Computed values

According to r2SCAN meta-GGA, ScPdIn in P-62m has a volume per atom of 19.3 Å^3/atom.